Calculated properties

Crystal  Symmetry  System  Theory  Result
Bi3Nb12VO36 (10-1) surface  P1  -  r2SCAN meta-GGA  surface energy γ 0.87 J/m2
CsKSnBi (010) surface  Pbcm  -  r2SCAN+rVV10  surface energy γ 0.32 J/m2
AgCuHgSnSe4  I-4  -  HSE06+D3  computed bandgap 0.43 eV
WPd4  R-3m  -  r2SCAN meta-GGA  ΔEf 0.01 eV/atom
Pd5GaP (101) surface  P4/mmm  -  r2SCAN meta-GGA  surface energy γ 1.47 J/m2
Ti4Ta2C5  C2/m  B interstitial defect (B_i)  r2SCAN meta-GGA  B–host binding energy for a single guest atom 0.33 eV; effective volume of one added boron atom 2.1 Å^3; total magnetic moment of the cell with one extra B atom relative to the pristine cell 0.00 μ_B
CdBeO2 (110) surface  I-42d  -  r2SCAN+rVV10  electron affinity at the semilocal level 4.31 eV; ionisation potential from a semi-local functional 6.24 eV
rubidium bichromate  C2/c  -  r2SCAN meta-GGA  shear modulus G 9 GPa; Young's modulus E 24 GPa
SmIr3P  I4mm  -  r2SCAN meta-GGA  D_calc 14.92 g cm⁻³; energy relative to competing phases -29 meV/atom; DOS at the Fermi level 0.52 per eV per atom
YNiPb  P63mc  -  r2SCAN meta-GGA  ΔEf -0.47 eV/atom
Zr2GaSb3  P-4m2  -  r2SCAN meta-GGA  bulk modulus B 97 GPa
Zr2PdSb3  P-4m2  -  DFT-LDA  D_calc 8.50 g cm⁻³; energy relative to competing phases 69 meV/atom; DOS at the Fermi level 0.50 per eV per atom
Sc4Tc6Si8P  P1  non-spin-polarized  r2SCAN meta-GGA  ΔEf -0.69 eV/atom
NaBaYSe3  Cmcm  -  HSE06 hybrid DFT  computed smallest direct gap 2.58 eV; computed Eg^SOC 2.25 eV; D_calc 4.76 g cm⁻³; energy relative to competing phases 155 meV/atom
SrCoOS (21-30) surface  P6_3mc  -  r2SCAN+rVV10  surface energy γ 0.93 J/m2
lithium aluminum diselenide  I-42d  -  r2SCAN+rVV10  D_calc 3.48 g cm⁻³; energy relative to competing phases -94 meV/atom; cohesive energy 3.94 eV/atom